First-principles data

NaAuF6 (space group R-3); RS-DDH; calculated direct band gap 6.270 eV
cubic CdHe₂TiF₆ (space group Fm3̄m, no. 225); EV93; calculated band gap Eg 5.01 eV
orthorhombic Pt-Ir compound PtIr₃ (space group Cmmm, no. 65); HISS; calculated band gap Eg 0.00 eV
rhombohedral Nb-V-Ir compound Nb₃V₃Ir₂ (space group R32, no. 155); PET-MAD-S 1.6 (machine-learned potential); highest Γ-point phonon frequency of the simulation cell 315.7 cm⁻¹; formation energy referenced to the Pm3̄n phases of Nb₃Ir and V₃Ir 48.70 meV per atom
tetragonal CaCu₂SiO₄ (space group I4̄2m, no. 121); optB88-vdW; calculated direct band gap 0.675 eV
Pb3ZnS2Se2 (space group R3m); DFT-HSE06; volume 26.1 Å3/atom
Ga2Al3As5 (space group Cm), -0.8% uniaxial strain along [100]; DFT-HSE06; calculated band gap Eg 2.02 eV
tetragonal Ba₄PTe₂I (space group I4/mmm, no. 139); DFT-PBEsol; elastic Debye temperature θD 176.7 K